First-principles data

Na2LaBiSe3S (Pm)
functional: DFT (PBEsol)
formation energy: -1.2 eV/atom